Calculations on the (1 1 1) face of cubic RhIn2 (space group #225) (slab thickness = 10.9 Å) with DFT (r2SCAN) yield a mean distance to the nearest neighbour of 2.712 Å, a distance between the film's outermost nuclei of 8.874 Å and a shortest distance between two atoms of 2.707 Å.

Calculations on the (11-20) face of rhombohedral HgZn3S3Se (space group #160) (slab thickness = 5.9 Å) with hybrid DFT (HSE06) yield a mean distance to the nearest neighbour of 2.331 Å, a distance between the film's outermost nuclei of 4.511 Å and a shortest distance between two atoms of 2.260 Å.

With DFT (r2SCAN), we obtain for the (0 1 0) face of orthorhombic VCr (space group #65) (slab thickness = 4.1 Å) a mean distance to the nearest neighbour of 2.361 Å, a distance between the film's outermost nuclei of 2.120 Å and a shortest distance between two atoms of 2.249 Å.

With DFT (r2SCAN), we obtain for the (1 1 0) face of cubic TaNbMoCr (space group #216) (slab thickness = 6.6 Å) a mean distance to the nearest neighbour of 2.680 Å, a distance between the film's outermost nuclei of 4.437 Å and a shortest distance between two atoms of 2.651 Å.

Calculations on the (1 1 0) face of tetragonal ordered Sr1.5Ca0.5Zn (space group #123) (slab thickness = 10.9 Å) with DFT (r2SCAN) yield a mean distance to the nearest neighbour of 3.315 Å, a distance between the film's outermost nuclei of 8.526 Å and a shortest distance between two atoms of 3.142 Å.

Calculations on the (0001) face of hexagonal Pt3Al2 (space group #194) (slab thickness = 13.0 Å) with DFT (r2SCAN) yield a mean distance to the nearest neighbour of 2.534 Å, a distance between the film's outermost nuclei of 10.57 Å and a shortest distance between two atoms of 2.471 Å.

Calculations on the (1 0 1) face of tetragonal Nb2Co2In (space group #127) (slab thickness = 5.6 Å) with DFT (r2SCAN) yield a mean distance to the nearest neighbour of 2.424 Å, a distance between the film's outermost nuclei of 4.535 Å and a shortest distance between two atoms of 2.332 Å.

With DFT (PBEsol), we obtain for a (110) film of La8PtAu2 (about 10 Å thick (on the ordered crystal's own axes), with Y for the outermost La) a mean distance to the nearest neighbour of 2.939 Å, a height between the outermost atoms of 9.102 Å and a distance from a replaced site to the nearest atom of the rest of the film of 2.714 Å.

Calculations on the (10-10) face of hexagonal Ba2Al (space group #189) (slab thickness = 15.2 Å) with DFT (r2SCAN) yield a mean distance to the nearest neighbour of 3.461 Å, a distance between the film's outermost nuclei of 13.34 Å and a shortest distance between two atoms of 3.364 Å.

With r2SCAN+D3(BJ), we obtain for a sheet of MgMn2O8 (space group P-3m1) (1 layer) a mean distance to the nearest neighbour of 1.627 Å, a height between the outermost atoms of 6.563 Å and a lattice constant a of 5.505 Å.

With DFT (r2SCAN), we obtain for the (1 0 0) face of orthorhombic CaAg2GeS4 (space group #23) (slab thickness = 10.2 Å) a mean distance to the nearest neighbour of 2.389 Å, a distance between the film's outermost nuclei of 9.497 Å and a shortest distance between two atoms of 2.220 Å.

Calculations on a slab cut parallel to the (100) plane of YIr2P2 (slab thickness of about 8 Å, indexed in the ordered cell, Ir atoms nearest the surface replaced with Co) with DFT (PBEsol) yield a mean distance to the nearest neighbour of 2.403 Å, a height between the outermost atoms of 6.489 Å and a distance from a replaced site to the nearest atom of the rest of the film of 2.126 Å.

With DFT (r2SCAN), we obtain for the (0 0 1) face of tetragonal NbGa (space group #141) (slab thickness = 9.8 Å) a mean distance to the nearest neighbour of 2.594 Å, a distance between the film's outermost nuclei of 7.203 Å and a shortest distance between two atoms of 2.587 Å.

With hybrid DFT (HSE06), we obtain for the (11-20) face of trigonal HgZn2Se2Te (space group #156) (slab thickness = 8.4 Å) a mean distance to the nearest neighbour of 2.486 Å, a distance between the film's outermost nuclei of 7.001 Å and a shortest distance between two atoms of 2.394 Å.

With DFT (r2SCAN), we obtain for the (0 0 1) face of monoclinic AuHgS (space group #12) (slab thickness = 19.4 Å) a mean distance to the nearest neighbour of 2.397 Å, a distance between the film's outermost nuclei of 17.45 Å and a shortest distance between two atoms of 2.310 Å.

With DFT (r2SCAN), we obtain for the (11-20) surface of CsInVCl6 (space group P312) (13.0 Å film) (remark: not the ground state) a mean distance to the nearest neighbour of 2.553 Å, a distance between the film's outermost nuclei of 12.82 Å and a shortest distance between two atoms of 2.332 Å.

With DFT (r2SCAN), we obtain for the (11-20) face of rhombohedral VMo2C2 (space group #166) (slab thickness = 7.4 Å) a mean distance to the nearest neighbour of 2.009 Å, a distance between the film's outermost nuclei of 6.091 Å and a shortest distance between two atoms of 1.945 Å.

Calculations on the (001) surface of SrSeO4 (space group I41/a) (6.1 Å film) with hybrid DFT (HSE06) yield a mean distance to the nearest neighbour of 1.793 Å, a distance between the film's outermost nuclei of 4.880 Å and a shortest distance between two atoms of 1.634 Å.

Calculations on the (11-20) face of hexagonal lead(II) telluride (space group #194) (slab thickness = 9.0 Å) with DFT (r2SCAN) yield a mean distance to the nearest neighbour of 3.075 Å, a distance between the film's outermost nuclei of 7.037 Å and a shortest distance between two atoms of 3.062 Å.

With hybrid DFT (HSE06), we obtain for the (11-20) face of ilmenite-type calcium tin oxide (slab thickness = 11.0 Å) a mean distance to the nearest neighbour of 2.073 Å, a distance between the film's outermost nuclei of 10.10 Å and a shortest distance between two atoms of 1.953 Å.

With DFT (r2SCAN), we obtain for the (11-20) face of trigonal discandium carbide (space group #164) (slab thickness = 8.2 Å) a mean distance to the nearest neighbour of 2.172 Å, a distance between the film's outermost nuclei of 6.488 Å and a shortest distance between two atoms of 2.121 Å.

Calculations on the (11-20) face of rhombohedral Ba2Pd6CuP (space group #166) (slab thickness = 10.2 Å) with DFT (r2SCAN) yield a mean distance to the nearest neighbour of 2.486 Å, a distance between the film's outermost nuclei of 9.212 Å and a shortest distance between two atoms of 2.260 Å.

Calculations on the (1 0 0) face of tetragonal Y2RuF2 (space group #139) (slab thickness = 5.2 Å) with DFT (PBEsol) yield a mean distance to the nearest neighbour of 2.360 Å, a distance between the film's outermost nuclei of 4.290 Å and a shortest distance between two atoms of 2.220 Å.

With DFT (r2SCAN), we obtain for the (1 0 0) face of tetragonal Zr2Ni2Sn (space group #136) (slab thickness = 10.5 Å) a mean distance to the nearest neighbour of 2.585 Å, a distance between the film's outermost nuclei of 9.285 Å and a shortest distance between two atoms of 2.461 Å.

Calculations on the (10-10) face of hexagonal BaMg2 (space group #194) (slab thickness = 11.3 Å) with DFT (r2SCAN) yield a mean distance to the nearest neighbour of 3.314 Å, a distance between the film's outermost nuclei of 9.701 Å and a shortest distance between two atoms of 3.054 Å.

With DFT (r2SCAN), we obtain for the (100) surface of CaRuNiSi2 (space group I-4m2) (4.0 Å film) a mean distance to the nearest neighbour of 2.401 Å, a distance between the film's outermost nuclei of 2.313 Å and a shortest distance between two atoms of 2.231 Å.

Calculations on the (0 1 0) face of orthorhombic LaPdGaAl2 (space group #44) (slab thickness = 8.7 Å) with DFT (r2SCAN) yield a mean distance to the nearest neighbour of 2.665 Å, a distance between the film's outermost nuclei of 6.775 Å and a shortest distance between two atoms of 2.434 Å.

Calculations on the (100) surface of Ba2Ag3Se2S2 (space group I4/mmm) (9.5 Å film) with DFT (PBEsol) yield a mean distance to the nearest neighbour of 2.632 Å, a distance between the film's outermost nuclei of 8.160 Å and a shortest distance between two atoms of 2.397 Å.

Calculations on the (1 1 0) face of tetragonal Ru2Al3 (space group #139) (slab thickness = 8.7 Å) with DFT (r2SCAN) yield a mean distance to the nearest neighbour of 2.524 Å, a distance between the film's outermost nuclei of 6.660 Å and a shortest distance between two atoms of 2.482 Å.

Calculations on the (0 1 0) face of monoclinic HfGeN2O (space group #9) (slab thickness = 12.3 Å) with DFT (r2SCAN) yield a mean distance to the nearest neighbour of 1.816 Å, a distance between the film's outermost nuclei of 11.79 Å and a shortest distance between two atoms of 1.726 Å.

With DFT (r2SCAN), we obtain for the (1 0 0) face of monoclinic V5Al2 (space group #12) (slab thickness = 13.7 Å) a mean distance to the nearest neighbour of 2.533 Å, a distance between the film's outermost nuclei of 12.40 Å and a shortest distance between two atoms of 2.425 Å.

With DFT (r2SCAN), we obtain for the (11-20) face of hexagonal ZrNiGe (space group #186) (slab thickness = 6.1 Å) a mean distance to the nearest neighbour of 2.449 Å, a distance between the film's outermost nuclei of 4.343 Å and a shortest distance between two atoms of 2.406 Å.